Calculated properties

Task: estimate the r2SCAN result for a Ga atom (bonded to 5 O at 1.80 to 2.19 Å) in a-InGaZnO$_4$ (cooling rate 3 K/ps) (defect-free, quenched sample 7) (remark: such values missed their lab check; a learned potential made the glass).
Answer: ⁷¹Ga C_Q 19.8 MHz and η (EFG) 0.75

Q: What does HSE06 on r²SCAN geometries give for a Ga atom (bonded to 5 O; 3.58 Å from the defect) at an O vacancy holding one H (charge -1; as H on metal; the missing O was bonded to 3 Ga; nearest metals Ga at 1.6 Å, Ga at 1.8 Å, Ga at 2.1 Å, Ga at 3.4 Å and Ga at 3.4 Å) in amorphous Ga-Zn oxide (Ga:Zn = 5:1) (remark: such values missed their lab check; a learned potential made the glass; metals trap two of the electrons, and in HSE06 such forms are almost never as stable as charge +1)?
A: The ⁷¹Ga C_Q is -14.4 MHz.

Task: estimate the HSE06 on r²SCAN geometries result for a Ga atom (bonded to 4 O; 3.69 Å from the defect) at an O vacancy (charge +2; the missing O was bonded to 1 In, 1 Ga and 2 Zn; nearest metals Zn at 2.4 Å, In at 2.4 Å, Zn at 2.6 Å, Ga at 2.8 Å and Ga at 3.6 Å) in amorphous In-Ga-Zn-O (In:Ga:Zn = 1:1:2) (remark: such values missed their lab check; a learned potential made the glass; includes a lasting rearrangement of the glass).
Answer: ⁷¹Ga C_Q -22.4 MHz

Task: estimate the LAK on r²SCAN geometries result for a Ga atom (bonded to 5 O; 3.44 Å from the defect) at interstitial H (charge +1; as a hydroxyl; nearest metals Ga at 2.5 Å, Ga at 2.6 Å, Ga at 2.6 Å, Ga at 3.2 Å and Ga at 3.3 Å) in amorphous Ga2O3 (remark: such values missed their lab check; a learned potential made the glass).
Answer: ⁷¹Ga C_Q -20.7 MHz

Task: estimate the LAK on r²SCAN geometries result for a Ga atom (bonded to 4 O; 3.94 Å from the defect) at interstitial H (charge -1; as H on metal; nearest metals Ga at 1.5 Å, Zn at 2.6 Å, Ga at 3.0 Å, Ga at 3.0 Å and Ga at 3.1 Å) in amorphous In-Ga-Zn-O (In:Ga:Zn = 1:3:2) (remark: such values missed their lab check; a learned potential made the glass; usually not the lowest form at this charge).
Answer: ⁷¹Ga C_Q -19.8 MHz

Q: What does r2SCAN give for a Ga atom (bonded to 5 O at 1.88 to 2.09 Å) in amorphous Ga-Zn-O with Ga:Zn = 1:1 (defect-free, quenched sample 1) (remark: such values missed their lab check; a learned potential made the glass)?
A: The ⁷¹Ga C_Q is -22.3 MHz and the η (EFG) is 0.28.

Q: What does r2SCAN give for a Ga atom (bonded to 4 O; 2.48 Å from the defect) at interstitial H (charge -1; as a hydroxyl; nearest metals Ga at 2.5 Å, Zn at 2.7 Å, In at 2.7 Å, Zn at 3.1 Å and In at 3.2 Å) in amorphous In-Ga-Zn-O (In:Ga:Zn = 4:1:1) (remark: such values missed their lab check; a learned potential made the glass; it may ionize in a larger cell; metals trap two of the electrons, and in HSE06 such forms are almost never as stable as charge +1)?
A: The ⁷¹Ga C_Q is 21.7 MHz and the η (EFG) is 0.68.

Task: estimate the LAK on r²SCAN geometries result for a Ga atom (bonded to 4 O; 3.90 Å from the defect) at interstitial H (charge -1; as H on metal; nearest metals Ga at 1.5 Å, Zn at 1.7 Å, Ga at 2.9 Å, Ga at 3.3 Å and Ga at 3.4 Å) in amorphous In-Ga-Zn-O (In:Ga:Zn = 1:4:1) (remark: such values missed their lab check; a learned potential made the glass; usually not the lowest form at this charge; the sign means little, as η is near 1).
Answer: ⁷¹Ga C_Q 21.5 MHz

Q: What does r2SCAN give for a Ga atom (bonded to 4 O; 3.84 Å from the defect) at interstitial H (charge -1; as H on metal; nearest metals Zn at 1.7 Å, Zn at 1.7 Å, Zn at 1.8 Å, In at 2.9 Å and Zn at 3.3 Å) in amorphous In-Ga-Zn-O (In:Ga:Zn = 5:1:6) (remark: such values missed their lab check; a learned potential made the glass; usually not the lowest form at this charge; includes a lasting rearrangement of the glass)?
A: The ⁷¹Ga C_Q is 8.4 MHz and the η (EFG) is 0.29.

Task: estimate the r2SCAN result for a Ga atom (bonded to 4 O; to 5 O without the defect; 3.79 Å from the defect) at interstitial H (charge -1; as H on metal; nearest metals Ga at 1.8 Å, In at 1.9 Å, Ga at 2.8 Å, In at 3.1 Å and In at 3.3 Å) in amorphous In-Ga-Zn-O (In:Ga:Zn = 2:2:1) (remark: such values missed their lab check; a learned potential made the glass; usually not the lowest form at this charge).
Answer: ⁷¹Ga C_Q 20.2 MHz and η (EFG) 0.81

Task: estimate the r2SCAN result for a Ga atom (neighbours O at 1.83, 1.87, 1.99 and 2.12 Å; H at 1.65 Å; nearest metal Zn at 2.72 Å; 1.65 Å from the defect) at interstitial H (charge -1; as H on metal; nearest metals Ga at 1.7 Å, In at 2.1 Å, In at 2.4 Å, Zn at 2.8 Å and In at 3.0 Å) in amorphous In-Ga-Zn oxide (In:Ga:Zn = 1:2:1) (remark: such values missed their lab check; a learned potential made the glass; usually not the lowest form at this charge; includes a lasting rearrangement of the glass).
Answer: ⁷¹Ga C_Q -26.8 MHz and η (EFG) 0.36

Task: estimate the LAK on r²SCAN geometries result for a Ga atom (bonded to 4 O; 3.90 Å from the defect) at interstitial H (charge -1; as H on metal; nearest metals Zn at 1.6 Å, Zn at 1.7 Å, In at 2.6 Å, Ga at 2.9 Å and Zn at 3.2 Å) in amorphous In-Ga-Zn-O (In:Ga:Zn = 2:1:1) (remark: such values missed their lab check; a learned potential made the glass; usually not the lowest form at this charge; includes a lasting rearrangement of the glass).
Answer: ⁷¹Ga C_Q -8.6 MHz